{"formula": "LaYRh", "sg": "P21/c", "xc": "r2SCAN", "formation energy [eV/atom]": -0.6}
{"formula": "triclinic Ca4RuN4", "sg": "#2", "xc": "r2SCAN", "elastic constant (C11) [GPa]": 159, "elastic constant (C12) [GPa]": 60.8, "elastic constant (C13) [GPa]": 57.2, "elastic constant (C22) [GPa]": 213, "elastic constant (C23) [GPa]": 65.8, "elastic constant (C33) [GPa]": 163}
{"formula": "orthorhombic CaHf2F11", "sg": "#72", "xc": "r2SCAN", "net spin moment (with spin-orbit coupling) [μB per formula unit]": 1.00}
{"formula": "hexagonal Sc3Rh2IrSn3", "sg": "#189", "xc": "r2SCAN", "interband ε2 (0.5 eV)": 49, "interband ε2 (0.75 eV)": 19, "interband ε2 (1 eV)": 11, "interband ε2 (1.25 eV)": 10, "interband ε2 (1.5 eV)": 13, "interband ε2 (2 eV)": 24}
{"formula": "orthorhombic Ac2Pd2Au", "sg": "#65", "xc": "r2SCAN", "mean Bader charge (Ac) [e]": 1.63, "mean Bader charge (Pd) [e]": -1.02, "mean Bader charge (Au) [e]": -1.23}
{"formula": "orthorhombic Ba3Pd2Sb3", "sg": "#63", "xc": "r2SCAN+rVV10", "unscreened plasma energy of free electrons [eV]": 2.82, "least unscreened plasma energy over polarisations [eV]": 1.96, "lowest plasmon [eV]": 11.16, "sunlight absorbed by an opaque piece [%]": 61, "daylight through a 10 nm film [%]": 47, "width of hyperbolic range [eV]": 0.00}
{"formula": "monoclinic C5H6OS2", "sg": "#14", "xc": "r2SCAN+rVV10", "calculated band gap [eV]": 3.4}
{"formula": "monoclinic RhGeTe", "sg": "#4", "xc": "r2SCAN shifted to the HSE06 gap", "calculated onset above band gap [eV]": 0.18, "onset of direct absorption at 10 per μm [eV]": 0.98, "direct absorption at 589 nm [per μm]": 49, "efficiency of an ideal solar cell 0.5 μm thick by direct absorption [%]": 9.7}
{"formula": "cubic ZrIrCu4", "sg": "#216", "xc": "r2SCAN", "absorption of a small sphere in water (400 to 700 nm) [μm²/μm³]": 9.8, "absorption of a small sphere in water (700 to 1350 nm) [μm²/μm³]": 5.3}
{"formula": "tetragonal Y2TaRu5B2", "sg": "#127", "xc": "r2SCAN", "wavelength (dip in reflectance) [nm]": 690, "reflectance (dip in reflectance) [%]": 42}
{"formula": "tetragonal FePt9Ga2", "sg": "#123", "xc": "r2SCAN", "field gradient Vzz (Fe) [×10²¹ V/m²]": -0.81, "field gradient's asymmetry (Fe)": 0.33, "field gradient Vzz (Ga) [×10²¹ V/m²]": 0.20, "field gradient's asymmetry (Ga)": 0.17, "quadrupole coupling size (Ga) [MHz]": 0.847, "highest NQR line (Ga) [MHz]": 0.425}
{"formula": "YCuAl2", "sg": "R-3m", "xc": "r2SCAN", "unscreened plasma energy of free electrons [eV]": 3.68, "least unscreened plasma energy over polarisations [eV]": 2.81, "lowest plasmon [eV]": 14.62, "sunlight absorbed by an opaque piece [%]": 41, "daylight through a 10 nm film [%]": 21, "width of hyperbolic range [eV]": 0.00}
{"formula": "tetragonal BaAuGe3", "sg": "#107", "xc": "r2SCAN", "states at Fermi level with spin-orbit coupling [per eV per atom]": 0.24}
{"formula": "tetragonal Ca2C", "sg": "#123", "xc": "r2SCAN", "states at the Fermi level per eV per atom of its element (Ca 3d)": 0.86, "states at the Fermi level per eV per atom of its element (C 2p)": 0.32}
{"formula": "monoclinic HfSnSe4", "sg": "#10", "xc": "r2SCAN+rVV10", "elastic constant (C44) [GPa]": 9.8, "elastic constant (C55) [GPa]": 8.9, "elastic constant (C66) [GPa]": 32.1, "elastic constant (C15) [GPa]": -2.2, "elastic constant (C25) [GPa]": 3.1, "elastic constant (C35) [GPa]": 0.1}
{"formula": "CsTl3Po2", "sg": "Immm", "xc": "r2SCAN+rVV10", "energy above hull [meV/atom]": 19, "cohesive energy [eV/atom]": 2.57, "density [g/cm³]": 7.88, "formation energy with spin-orbit coupling [eV/atom]": -0.396}